tetragonal PbMgSe₂ (P4mm, No. 99) (pressurized to 2 GPa) was studied in PBE (remark: doubtful), where its density of states within about 0.2 eV of the Fermi level equals 0.030 states/eV per atom.